Q: What does optB86b-vdW on r2SCAN geometries give for Li impurity in iridium oxide (P4_2/mnm) (rich limits from the elemental reference phases or the onset of spontaneous vacancy formation, neglecting secondary compound phases) (remark: the same calculation in r2SCAN missed its lab check; this route is in doubt)?
A: The activation energy for Ir-vacancy-mediated diffusion at equilibrium under Ir-rich conditions, referenced to the most stable site is 7.24 eV and the O-rich equilibrium activation enthalpy of diffusion via V_Ir, with its most stable site as the zero of energy is 4.41 eV.